| Crystal | Symmetry | Theory | Formation energy from the elements [eV per atom] |
|---|---|---|---|
| AgCaTeI | No. 166 | vdW-DF3-opt1 | -1.17 |
| AlIr2Mo | No. 123 | r2SCAN meta-GGA | -0.68 |